DFT results

crystal, symmetry, case, theory, formation energy [eV per atom]
Sr4Be3Si5, P-6m2, no spin, r2SCAN, -0.41